non-crystalline InGaZnO₄, O atom (neighbours Zn at 1.91 Å (which has 4 O), In at 2.05 Å (5 O), In at 2.07 Å (6 O), Zn at 2.44 Å (4 O); 2.58 Å from the defect) at an O vacancy holding two H (charge 0; as two H on metals; the missing O was bonded to 2 In, 1 Ga and 1 Zn; nearest metals Ga at 2.1 Å, In at 2.2 Å, Zn at 2.3 Å, In at 2.5 Å and Zn at 3.2 Å) by HSE06 on r2SCAN geometries (remark: such values missed their lab check; a learned potential made the glass) -> C_Q(¹⁷O) 4.81 MHz, asymmetry parameter of the nuclear quadrupole interaction 0.60
O₂Si in P3₁21, α-quartz structure, uniaxial tension along [21̄1̄0], all other stress components relaxed by r²SCAN (remark: past the peak, where the crystal may have given way; past the first instability in r2SCAN) -> tensile Cauchy stress σ at a strain of 36.9% 34.8 GPa